First-principles data

* Pt7Cu2 (space group P-31m, trigonal): r2SCAN computed electronic band gap 0.00 eV
* Sc5Pd4Pt (space group P4/mmm, tetragonal): r2SCAN G-modulus 42.0 GPa, elastic modulus (E) 113 GPa, Poisson's ratio (μ) 0.35, crystallographic density D_x 7.87 g cm⁻³, bulk modulus −V(∂P/∂V) 127 GPa, Ranganathan–Ostoja-Starzewski anisotropy index 0.07
* VMo11 (space group Immm, orthorhombic): r2SCAN nearest-neighbour spacing d(Mo–Mo) 2.70 Å, first-neighbor distance r(V–Mo) 2.70 Å
* ScHf2ZrP4 (space group P2/m): r2SCAN mean Bader effective charge Q_B of Sc 1.65 e, mean Bader effective charge Q_B of Hf 1.84 e, mean Bader effective charge Q_B of Zr 1.76 e, mean Bader effective charge Q_B of P -1.77 e
* LaCo6Si6 (space group P6/mmm, hexagonal): r2SCAN intensity reflection coefficient at 450 nm 44 %, intensity reflection coefficient at 550 nm 42 %, intensity reflection coefficient at 633 nm 38 %, intensity reflection coefficient at 650 nm 40 %
* BaFe2F8 (space group C2, monoclinic): r2SCAN+U maximum spin moment within an atomic sphere 4.03 Bohr magnetons, average spin splitting in the highest 1 eV of occupied states 0.036 eV, average spin splitting in the lowest 1 eV of unoccupied states 0.019 eV, min E(other magnetic orders) − min E(altermagnetic orders) 0.4 meV per magnetic atom
* SrZn2Al3 (space group P6/mmm, hexagonal): r2SCAN first-neighbor distance r(Zn–Al) 2.67 Å, first-neighbor distance r(Sr–Zn) 3.28 Å
* Zr8CuAl2 (space group P4/mmm, tetragonal): r2SCAN imaginary part of the interband dielectric function at 3 eV 15, imaginary part of the interband dielectric function at 5 eV 6.9
* Ba2InBiP (space group P21/m, monoclinic): r2SCAN+rVV10 computed band-gap energy (incl. SOC) 0.00 eV
* SmTl (space group P4/mmm, tetragonal): r2SCAN C11 63.7 GPa, C12 55.9 GPa, C13 56.0 GPa, C33 77.1 GPa, C44 38.3 GPa, C66 35.0 GPa
* Li4Sc3InS8 (space group R-3m, rhombohedral): r2SCAN shifted to the HSE06 gap long-wavelength limit of the optical refractive index n_∞ 2.48, optical permittivity ε_opt 6.15, refractive index at 589 nm 2.67, static electronic birefringence 0.144, Δn(589 nm) 0.217, optical absorption edge at 1 μm⁻¹ (direct transitions only) 2.42 eV
* NbPtZn (space group Immm): r2SCAN occupation n_4d per Nb atom 4.5, occupied Nb 4d band centre relative to E_F -2.72 eV, occupation n_5d per Pt atom 9.0, occupied Pt 5d band centre relative to E_F -4.07 eV, occupation n_3d per Zn atom 9.9, occupied Zn 3d band centre relative to E_F -7.78 eV
* Pt7Ga (space group Fm-3m, cubic): r2SCAN C11 319 GPa, C12 223 GPa, C44 65.6 GPa
* lanthanum tetraphosphate (space group C2/c, monoclinic): r2SCAN hydrostatic pressure coefficient of the energy gap 85.2 meV/GPa, computed band gap volume deformation potential -4.49 eV, computed V(∂E_g^dir/∂V) -4.47 eV, bulk modulus −V(∂P/∂V) 52.7 GPa
* Lu6Ge4O17 (space group P2/c, monoclinic): r2SCAN density-of-states mass of conduction electrons 0.42 m0, conduction-band effective DOS at room temperature 6.9e+18 cm⁻³, energy separation between the two lowest conduction bands 1.38 eV, hole mass 3.2 m0, hole DOS effective mass 6.2 m0, valence-band effective DOS at room temperature 3.9e+20 cm⁻³
* C5H9EuN2O8 (space group C2221, orthorhombic): r2SCAN+rVV10 occupation n_2p per N atom 4.1, centre of gravity of the occupied N 2p states with respect to the top of the valence band -5.58 eV, occupation n_1s per H atom 0.7, centre of gravity of the occupied H 1s states with respect to the top of the valence band -6.21 eV, occupation n_5d per Eu atom 1.2, centre of gravity of the occupied Eu 5d states with respect to the top of the valence band -4.27 eV
* V4FePt5 (space group P4/mmm, tetragonal): r2SCAN DOS at the Fermi level 0.56 per eV per atom
* LiCo(PO4)F (space group P-1): r2SCAN+U density-of-states mass of conduction electrons 13 m0, conduction-band effective DOS at room temperature 1.2e+21 cm⁻³, energy distance to the next-lowest conduction band with the same spin orientation 0.01 eV, hole mass 4.1 m0, hole DOS effective mass 6.0 m0, valence-band effective DOS at room temperature 3.7e+20 cm⁻³
* magnesium zirconate (space group Pnma, orthorhombic): r2SCAN energy separation between the two highest valence bands 0.11 eV
* Y2Cu3In5 (space group Ibam, orthorhombic): r2SCAN ħω_p 4.10 eV, rms electron group velocity at E_F 6.00 ×10⁵ m/s, ρ_0λ product 19.2 ×10⁻¹⁶ Ω m², plasma frequency along the direction where it is lowest 3.95 eV, highest plasma frequency ω_p in any direction 4.36 eV, resistivity–mean free path product along the best axis 17.4 ×10⁻¹⁶ Ω m²
* Mg14CoVO16 (space group Pmmm, orthorhombic): r2SCAN+U G-modulus 129 GPa, elastic modulus (E) 308 GPa, Poisson's ratio (μ) 0.20, crystallographic density D_x 3.91 g cm⁻³, bulk modulus −V(∂P/∂V) 170 GPa, Ranganathan–Ostoja-Starzewski anisotropy index 0.09
* Pd5SbP (space group P4/mmm, tetragonal): r2SCAN imaginary part of the interband dielectric function at 0.5 eV 53, imaginary part of the interband dielectric function at 0.75 eV 28, imaginary part of the interband dielectric function at 1 eV 23, imaginary part of the interband dielectric function at 1.25 eV 19, imaginary part of the interband dielectric function at 1.5 eV 19, imaginary part of the interband dielectric function at 2 eV 19
* PdSbO4 (space group I41md): r2SCAN Pd 4d contribution to N(E_F) in states per eV per Pd atom 0.31, Sb 5s contribution to N(E_F) in states per eV per Sb atom 0.003, Sb 5p contribution to N(E_F) in states per eV per Sb atom 0.012, O 2p contribution to N(E_F) in states per eV per O atom 0.079
* La4NiIn (space group C2/c, monoclinic): r2SCAN intensity reflection coefficient at 450 nm 57 %, intensity reflection coefficient at 550 nm 61 %, intensity reflection coefficient at 633 nm 62 %, intensity reflection coefficient at 650 nm 62 %
* CaRu2Ga2C (space group P4/mmm, tetragonal): r2SCAN ΔH_f -0.38 eV per atom
* La2CuAu3Si4 (space group P-4m2): r2SCAN C_abs/V of a small sphere in water (400–700 nm) 14 μm²/μm³, C_abs/V of a small sphere in water (700–1350 nm) 7.0 μm²/μm³
* Sr2Ir4SnSb3 (space group P-4m2): r2SCAN ε_1 at 633 nm -1.9, imaginary dielectric function ε_2(633 nm) 12
* LiMnSb (space group P4/nmm, tetragonal): HSE06 computed electronic band gap 1.28 eV
* CdTh2N2Se2 (space group P42/nmc): r2SCAN distance to the convex hull 17 meV atom⁻¹, cohesive energy (E_coh) 5.72 eV per atom, crystallographic density D_x 8.14 g cm⁻³, ΔH_f (incl. SOC) -1.771 eV per atom
* V4Mo2Ru3 (space group P-3m1): r2SCAN DOS at the Fermi level 1.00 per eV per atom
* Nb2Ni3Ir3 (space group Pmmm, orthorhombic): r2SCAN mean Bader effective charge Q_B of Nb 1.51 e, mean Bader effective charge Q_B of Ni -0.13 e, mean Bader effective charge Q_B of Ir -0.88 e
* SrY4Ag5 (space group P4/mmm, tetragonal): r2SCAN incompressibility 61 GPa